First-principles data

| compound | symmetry | system | theory | C-H-Zr angle [degrees] |
|---|---|---|---|---|
| monoclinic ZrO₂ | P2₁/c, no. 14 | (C_O + Hᵢ) complex, charge +1, at a 3-fold site of O, C1 symmetry, atom: the defect's H, with 1 C and 1 Zr as neighbours | r²SCAN | 103 |